Q: What does PET-OMat-S (machine-learned potential) give for MoSiC₂ (P6₃mc, No. 186) (-1% isotropic strain within the (10-10) plane)?
A: The average volume per atom is 11.5 Å3/atom.

Q: What does PET-MAD-S 1.6 (machine-learned potential) give for a two-dimensional (2D) nanosheet of Si₃H (in-plane εxx = εyy = -2%)?
A: The E_strain is 8.254 meV atom⁻¹ and the avg. in-plane σ2D (tension > 0) is -4.302 N/m.

Q: What does r2SCAN give for CdSnSi₂O₆ (C2/c, No. 15) (+2.4% isotropic strain within the (001) plane)?
A: The longest Cd bond length in the first coordination shell is 2.515 Å and the relative change in the (001) interplanar spacing is -1.284 %.

Measurements on AlN (P63mc) find a shear modulus of 127 GPa (ceramic), a Young's modulus of 350 GPa (typical value), a Poisson's ratio of 0.25 (ceramic, hot-pressed) and a longitudinal speed of sound of 10400 m/s (single crystal, thickness extensional mode). Measurements on AlN (hexagonal, P63mc) find a microindentation hardness of 12 GPa.
Task: estimate the PET-OMat-S (machine-learned potential) result for AlN (F-43m).
Answer: shear modulus (VRH average) 125.3 GPa, E_VRH 308.1 GPa, total energy per atom referenced to the wurtzite (B4) structure 21.63 meV atom⁻¹, Poisson's ratio (Voigt–Reuss–Hill average) 0.230, empirically estimated Vickers hardness 18.92 GPa and polycrystalline longitudinal sound velocity 10.57 km s⁻¹